Crystal	Symmetry	Case	Method	Remark	Result
K$_{2}$TaBiO$_{6}$ (potassium tantalum bismuth oxide)	Fm$\bar{3}$m, no. 225	-	DFT-PBEsol	-	Poisson's ratio (Hill average) 0.227; longitudinal speed of sound in a polycrystal 6.437 km/s; transverse speed of sound in a polycrystal 3.824 km/s; elastic Debye temperature 529.3 K
WMo	Cmmm	-1.6% uniaxial strain along [001]	AM05	-	lowest optical phonon at the zone centre (negative if imaginary) 152.2 cm⁻¹
La$_{2}$CsCAs	P4mm, no. 99	-	PET-OMat-S (machine-learned potential)	-	lowest optical phonon at the zone centre (negative if imaginary) -123.3 cm⁻¹
RuCo2TiSi4	R-3m	-	DFT-PBE	-	formation energy -0.49 eV/atom
PbLaFe2O6	R32	-	DFT-PBE	-	density of states within about 0.2 eV of the Fermi level 0.338 states/eV per atom; spin polarisation near the Fermi level -46.29 %; largest spin moment on one atom 2.975 μB
InScO$_{3}$ (indium scandium oxide)	R3c, no. 161	-	DFT-PBE	-	lowest optical phonon at the zone centre (negative if imaginary) 134.3 cm⁻¹; mean electronic relative permittivity 4.805; long-wavelength refractive index (mean over directions) 2.192; birefringence (extraordinary less ordinary index) -0.071
LiOsO3	R-3c	-	SevenNet-l3i5 (machine-learned potential)	-	elastic constant C44 93.90 GPa
TiTaCo2	P4/mmm	-	DFT-PBEsol	-	calculated band gap 0.00 eV
Au2AgSn	P-6m2	-	DFT-PBE	-	density of states within about 0.2 eV of the Fermi level 0.467 states/eV per atom; mean Fermi velocity 8.058 10⁵ m/s
GeSi$_{3}$C$_{3}$Sn	P3m1, no. 156	-	optB88-vdW	doubtful: it includes the strain energy of another functional's geometry	formation energy 0.22 eV/atom
ZrTaSi$_{2}$ (zirconium tantalum silicide)	Pmmm, no. 47	-	RPBE	-	formation energy -0.34 eV/atom
LuOs2Si2	I4/mmm	+3% biaxial strain in the (100) plane	PET-OMat-S (machine-learned potential)	-	energy relative to the unstrained cell 26.25 meV/atom; mean in-plane stress, positive in tension 8.062 GPa
HgZn3Te4	Amm2	-2% uniaxial strain along [010]	Stillinger-Weber (force field)	-	energy relative to the unstrained cell 2.071 meV/atom; uniaxial stress, positive in tension -1.116 GPa
ordered Sc$_{0.25}$Ga$_{0.75}$N	P$\bar{6}$m2, no. 187	under 1.5 GPa	DFT (LDA)	-	calculated smallest direct gap 1.276 eV
CuAu-type PtNi	-	NM calculation	DFT (LDA)	doubtful: it includes the strain energy of another functional's geometry	energy relative to the ferromagnetic start -6.64 meV per Ni atom
CrAlO2Cl2	Pmm2	+3% uniaxial strain along [010]	DFT-HSE06	-	largest spin moment on one atom 2.936 μB
Sr$_{6}$Li$_{2}$SbAsO$_{12}$	R$\bar{3}$, no. 148	under biaxial strain of +0.8% in the (11$\bar{2}$0) plane	DFT-PBEsol	-	volume 13.5 Å³/atom
GeSi$_{5}$	Pm, no. 6	strained +2.4% in shear between [010] and [001]	DFT-PBE	-	hole mass (harmonic mean over directions) 0.199 m_e
Pd$_{6}$GeSi$_{2}$	P$\bar{6}$, no. 174	under uniaxial strain of -1.5% in the [0001] direction	DFT-PBE	-	density of states within about 0.2 eV of the Fermi level 0.220 states/eV per atom; energy relative to the unstrained cell 0.729 meV/atom; uniaxial stress, positive in tension -0.930 GPa
NbLuP$_{2}$I$_{2}$	Pm, no. 6	under biaxial strain of +1.5% in the (100) plane	DFT (LDA)	-	electron effective mass 1.15 m_e
intermetallic MnFe$_{2}$Pd$_{4}$Pt$_{5}$	Pmm2, no. 25	-	DFT-PBE	-	density of states within about 0.4 eV of the Fermi level 0.886 states/eV per atom; spin polarisation near the Fermi level -20.34 %; largest spin moment on one atom 3.789 μB
Cu12AlZnBi2	P-6m2	-	AM05	-	density of states within about 0.4 eV of the Fermi level 0.313 states/eV per atom
In$_{3}$P$_{2}$As	P3m1, no. 156	P3m1 atomic arrangement with 17% mixed pairs	PBE0@PBE	-	calculated smallest direct gap 1.674 eV
ordered W$_{0.5}$Mo$_{0.5}$Te$_{2}$	P$\bar{6}$m2, no. 187	-	DFT (LDA)	doubtful	hole mass (harmonic mean over directions) 1.194 m_e